Q: What does ωB97X-D3(BJ) give for gaseous InF3(thf)⁺ (doublet, rearranged, cation of: trifluoro(tetrahydrofuran)indium)?
A: The minimum In-F distance is 1.899 Å and the In–O separation is 2.113 Å.

Q: What does ωB97X-D3(BJ) give for gaseous InF3(SMe2)⁺ (doublet, in loosely held pieces, cation of: (dimethyl sulfide)trifluoroindium)?
A: The minimum In-F distance is 1.889 Å and the In–S separation is 3.807 Å.